Within PET-MAD-S 1.6 (machine-learned potential), Mo2ZrCN2 [P3m1, trigonal] (on the lattice of Hf2ZrCN2) is found to have a lowest zone-center optical phonon frequency (negative if imaginary) of -82.21 cm-1.
Sr2PdLiN [P4/mmm] was studied in GGA-PBEsol, where its enthalpy of formation equals -0.48 eV/atom.
TaCo2Al [P4/mmm, tetragonal] was studied in GGA-PBEsol (remark: without LO-TO splitting), where its highest-frequency Γ mode without LO–TO splitting equals 349 cm-1.
Cd2HgZnS4 [P3m1, trigonal] was studied in LDA, where its calculated band gap equals 0.55 eV.
Hf3ZrO8 [P-4m2, tetragonal] (-1.5% biaxial strain in the (100) plane) was studied in GGA-PBEsol, where its lowest zone-center optical phonon frequency (negative if imaginary) equals 32.47 cm-1.
Within r²SCAN, lead hafnate [Cm, monoclinic] is found to have an enthalpy of formation of -2.76 eV/atom.
Within SevenNet-l3i5 (machine-learned potential), Al5NP3Sb [Cm, monoclinic] is found to have a bulk modulus K of 78 GPa.
Within GGA-PBEsol, Ba4Sr6PdPt [C2/m, monoclinic] (remark: doubtful: it relaxed to a cell whose proportions differ from the given one's by over 8%) is found to have an enthalpy of formation of -0.26 eV/atom.
Within r²SCAN, HfPtGe [P-62m, hexagonal] is found to have a cell volume per atom of 16.9 Å³/atom.
mercury(II) molybdate [C2/c, monoclinic] was studied in r²SCAN, where its lowest zone-center optical phonon frequency (negative if imaginary) equals 64.05 cm-1, its ⟨ε∞⟩ equals 4.952 and its orientationally averaged refractive index in the long-wavelength limit equals 2.225.
AlB2PAs2 [Imm2, orthorhombic] was studied in r²SCAN, where its cell volume per atom equals 15.8 Å³/atom.
NbGa [Cmcm, orthorhombic] was studied in GGA-PBEsol (remark: without LO-TO splitting), where its highest-frequency Γ mode without LO–TO splitting equals 304 cm-1.
pyrite-type MgSe2 was studied in r²SCAN+rVV10, where its calculated minimum direct energy gap equals 2.122 eV.
InGa5N6 [P31m, trigonal] was studied in r²SCAN+D3(BJ), where its cell volume per atom equals 11.9 Å³/atom.
CdY2Ag [Fm-3m, cubic] was studied in N12 (remark: without LO-TO splitting), where its highest-frequency Γ mode without LO–TO splitting equals 141 cm-1.
B1 lead selenide was studied in LDA (remark: without LO-TO splitting), where its highest-frequency Γ mode without LO–TO splitting equals 40 cm-1. When it is measured, the zone-centre TO phonon is 44 cm⁻¹ (300 K).
Within rVV10, ZrTi2S3Se3 [P3m1, trigonal] is found to have a cell volume per atom of 22.3 Å³/atom.
Within HSE06, TiHfGaAl [Pmmm] is found to have an enthalpy of formation of -0.44 eV/atom.
Ag2CdSnBr6 [R3, rhombohedral] was studied in r²SCAN (remark: doubtful), where its CBM effective mass equals 0.95 m_0.
Within r²SCAN, YLaAgCu [F-43m, cubic] is found to have a mass per unit volume of 6.793 g/cm³, a mean NN distance of 3.165 Å, a cell parameter a of 7.308 Å and an average Y-site bond length (8 nearest neighbors) of 3.165 Å.
Nb2VMn3Al6 [Imm2] was studied in HSE06, where its mass per unit volume equals 5.807 g/cm³, its mean NN distance equals 2.540 Å, its cell parameter a equals 4.231 Å, its b-axis length equals 12.68 Å, its lattice parameter c equals 6.008 Å and its mean bond length at the V site for 8-fold coordination equals 2.518 Å.
Within GGA-PBEsol, NbIr3 [P63/mmc, hexagonal] (remark: without LO-TO splitting) is found to have a highest-frequency Γ mode without LO–TO splitting of 221 cm-1.
Ti2CuAl [Amm2, orthorhombic] was studied in r²SCAN+SOC, where its enthalpy of formation equals -0.22 eV/atom.
W2SnS4Se2 [P3m1, trigonal] was studied in optB88-vdW (remark: doubtful: it includes the strain energy of another functional's geometry), where its enthalpy of formation equals -0.54 eV/atom.